Simulation summary

Within HSE06, phenacite-type germanium nitride (at 15 GPa) is found to have an atomic volume of 11.5 Å3/atom.